Computed values

compound, symmetry, case, theory, result, experiment
rhombohedral Zr3NbC4, R-3m, (0001)-plane biaxial strain: -1%, r²SCAN, unit-cell edge length a 3.253 Å; length of lattice vector c 32.44 Å; mass per unit volume 6.947 g cm⁻³; mean nearest-neighbour distance 2.300 Å; distance from carbon to the closest atom in its first coordination shell 2.263 Å; d_max from C to its first coordination shell 2.344 Å, -
tetragonal ZnNiPCl, I-4m2, -, GGA-PBE, unit-cell edge length a 4.629 Å; length of lattice vector c 12.74 Å; mass per unit volume 4.635 g cm⁻³; mean nearest-neighbour distance 2.358 Å; distance from zinc to the closest atom in its first coordination shell 2.338 Å; d_max from Zn to its first coordination shell 2.734 Å, -
orthorhombic CdSn3S3Te, Pmm2, -, GGA-PBEsol, unit-cell edge length a 4.088 Å; unit cell dimension b 5.922 Å; length of lattice vector c 8.159 Å; mass per unit volume 5.821 g cm⁻³; mean nearest-neighbour distance 2.788 Å, -
monoclinic MnFe2Ni3, P2/m, -, GGA-PBE, unit-cell edge length a 4.347 Å; unit cell dimension b 2.590 Å; length of lattice vector c 6.209 Å; mass per unit volume 8.143 g cm⁻³; mean nearest-neighbour distance 2.496 Å; β (conventional cell) 91.74 deg, -
monoclinic Ge2InSbTe5, Cm, (100)-plane biaxial strain: +4.5%, GGA-PBE, unit-cell edge length a 13.47 Å; unit cell dimension b 6.365 Å; length of lattice vector c 10.22 Å; mass per unit volume 5.301 g cm⁻³; mean nearest-neighbour distance 2.793 Å; distance from germanium to the closest atom in its first coordination shell 2.730 Å, "unstrained Ge2InSbTe5 (trigonal, P-3m1): density 6.4356 g/cm³ (X-ray density from lattice parameters)"
orthorhombic Nb3V3SnGe, Pmm2, [010] axis strained uniaxially by -2.4%, GGA-PBE, unit-cell edge length a 5.114 Å; unit cell dimension b 5.012 Å; length of lattice vector c 5.047 Å; mass per unit volume 7.995 g cm⁻³; mean nearest-neighbour distance 2.522 Å; distance from tin to the closest atom in its first coordination shell 2.805 Å, -
orthorhombic GeSiCSn, Pmm2, -, GGA-PBE, unit-cell edge length a 3.177 Å; unit cell dimension b 4.026 Å; length of lattice vector c 5.859 Å; mass per unit volume 5.128 g cm⁻³; mean nearest-neighbour distance 2.125 Å, -
monoclinic ScInAlN3, Cm, (001)-plane biaxial strain: -2.4%, GGA-PBEsol, unit-cell edge length a 15.77 Å; unit cell dimension b 3.037 Å; length of lattice vector c 5.571 Å; mass per unit volume 5.984 g cm⁻³; mean nearest-neighbour distance 2.086 Å; distance from nitrogen to the closest atom in its first coordination shell 1.990 Å, -